{"formula": "hexagonal Ti", "sg": "P63/mmc", "case": "tensile loading in the [10-10] direction, uniaxial stress state", "xc": "r2SCAN", "remark": "in r2SCAN the structure is unstable, or nearly so, even before it's strained; run without spin, though a magnetic state lies lower at the highest stress", "bond length d of the most stretched Ti–Ti pair at a tensile strain of 0% [Å]": 2.936, "bond length d of the most stretched Ti–Ti pair at a tensile strain of 1% [Å]": 2.955, "bond length d of the most stretched Ti–Ti pair at a tensile strain of 2.5% [Å]": 2.985, "bond length d of the most stretched Ti–Ti pair at a tensile strain of 5% [Å]": 3.035, "bond length d of the most stretched Ti–Ti pair at a tensile strain of 7.5% [Å]": 3.087, "bond length d of the most stretched Ti–Ti pair at a tensile strain of 10% [Å]": 3.141}